formula  space group  case  functional  remark  result
dehydrated a-SiO2 (strained, exposed Si sites, 1.4 free OH nm⁻²)  -  C atom (in C7H6O; bonded to H, O and C, and to O of the surface) of reacted benzaldehyde (inserted into a surface Si-O bond), coverage 0.69 per nm²  PBEsol ΔSCF on r2SCAN+rVV10 geometries  not checked against measurements; one small patch, and a learned potential made the glass; the surface is metastable, as it has a lower form; other products may be lower  core-level C 1s binding-energy shift (relative to C bonded to H, O and C in gaseous benzaldehyde) 0.74 eV
TiC/AlN/TiC stack in short circuit ((0001)-oriented wurtzite film, C-terminated (111) electrodes)  -  8 cation planes thick, rock-salt TiC strained to fit the film, abrupt single-domain model  TASK on r2SCAN+rVV10 geometries  the same calculation in r2SCAN+rVV10 missed its lab check; includes any change in the interface's bonding  Δφ_Bn on switching P from pointing toward the electrode to pointing away from it -3.04 eV
Mg-substituted polar orthorhombic HfO2 with Mg on 3.12% of cation sites and 1.56% of the O sites vacant to compensate it  -  (111) film at +2% biaxial strain, one quasi-random Hf31MgO63 cell, lowest unconstrained path found for polarization reversal in 32 formula units  r2SCAN  not checked against measurements; the path passes a structure below both polar states  polarisation switching barrier 27.5 meV per formula unit
aqueous-phase reaction of F⁻ with SiH2(GeH3)-H (SiGe cluster model) that breaks the Si-H bond  -  3 further explicit waters, etchant at 1 mol/L, associative path  DLPNO-CCSD(T)/CBS//B3LYP-D4 plus ωB97M-V/SMD solvation  this method missed its lab check  ΔG‡ at 25 °C (maximum rise in G from the reactants or any prior minimum) 124.5 kJ mol⁻¹; lg(k/s⁻¹) per bond from Eyring theory at 25 °C and c(etchant) = 1 mol/L -9.0
clean (111) surface of copper  -  (cyclopentadienyl)tris(dimethylamido)hafnium adsorbed on a full inhibitor layer of hexafluoroacetylacetone (enol) (bound by Hhfac → C5HO2F6* + ½ H2; 2.7 per nm²), 1.48 nm² cell, gas at 10 Pa  transition-state theory on rev-vdW-DF2//r2SCAN+rVV10  not checked against measurements; with estimated vibrations  log10 θ_mol,eq (fractional, non-reactive) at 250 °C -11.0
exit-channel complex of the gas-phase MoO2Br2 + Si(OSiH3)3 → MoO2Br + SiBr(OSiH3)3 reaction  -  doublet; second reactant: a molecular model of an E′ centre, which is a threefold Si with an unpaired electron; surface modeled: silica  ωB97X-D3(BJ)  -  molar entropy at 298 K and 1 bar referenced to the isolated reactants -224.9 J/(mol K); r_Mo–O (extra reactant–reactant bond) 2.33 Å; Mayer bond order (MBO) of the additional Mo–O bond linking the reactants 0.17; q_Hirshfeld (first reactant fragment) -0.21 e; total spin population on the atoms of the first reactant 0.94
loss of one Cl atom from adsorbed Al(CH3O)Cl to the surface, forming Al(CH3O)* and Cl*, on Al-terminated Al3Ta(110)  -  -  harmonic transition-state theory on r2SCAN+rVV10//rev-vdW-DF2  the same calculation in rev-vdW-DF2 missed its lab check on barriers  log10 of the forward rate constant in s⁻¹ at 200 °C 2.9; log10 of the forward rate constant in s⁻¹ at 300 °C 4.7; log10 of the forward rate constant in s⁻¹ at 400 °C 6.0; log10 of the reverse rate constant in s⁻¹ at 300 °C, per site at unit coverages 13.1
C11b MoSi2(110) / about 10 Å of melt-quenched TiN / C11b MoSi2(110) junction  -  the lowest in energy of 3 small samples, listed from the bottom up, close-packed rows parallel  LAK + Landauer transport  the same calculation in r2SCAN missed its lab check on sharp joins of pure metals; a learned potential made the glass; sensitive to the cell, as the crystal has few channels  RA product 20.5 fΩ m²; mean probability of electron backscattering at the interface 68.3 %; area-normalised Landauer conductance, G/A 0.03330 ×10¹⁵ S/m²
Zn-substituted polar orthorhombic Hf0.5Zr0.5O2 with Zn on 6.25% of cation sites and 3.12% of the O sites vacant to compensate it  -  stress-free, one quasi-random Hf15Zr15Zn2O62 cell, uniform polarization reversal with the polar and spacer layers swapping roles  LDA  the same calculation in r2SCAN+rVV10 missed its lab check; real films switch at far lower fields  theoretical intrinsic coercivity from the steepest slope of the polarization-reversal path, forward 8.8 MV/cm; homogeneous-switching coercive field from the path's steepest slope, backward 3.2 MV/cm
amorphous In-Ga-Zn-O (In:Ga:Zn = 2:1:1)  -  O atom (bonded to 3 In at 2.09 to 2.14 Å), defect-free, quenched sample 3  LAK on r2SCAN geometries  such values missed their lab check; a learned potential made the glass  ¹⁷O QCC (C_Q) 3.39 MHz
Si(111) with one chemisorbed chlorine atom on every atop site  -  recoil ejection of Cl from the surface, kick along the outward normal to the Cl atom, which has 1 Cl-Si bond to the surface and is outermost, 1.15 nm² cell at 0 K  r2SCAN molecular dynamics  not checked against measurements  estimated outward kinetic energy of the ejected Cl atom after a recoil of 4.977 eV 0.15 eV; estimated outward kinetic energy of the ejected Cl atom after a recoil of 5.932 eV 1.32 eV
KSn2  P63/mmc, #194  r2SCAN structure  PBEsol + Boltzmann transport with a constant relaxation time  the same calculation in r2SCAN missed its lab check on Hall coefficients for a constant mean free path  295 K ordinary Hall coeff. (low field, B along a, − for electrons, + for holes) 0.568 ×10⁻¹⁰ m³/C; initial slope dρ_H/dB of the ordinary Hall resistivity at 295 K for B ∥ c (negative if electron-like) -4.14 ×10⁻¹⁰ m³/C; directional mean of the ordinary Hall coefficient for ω_cτ ≪ 1 at 295 K (R_H < 0 for electrons) -1.00 ×10⁻¹⁰ m³/C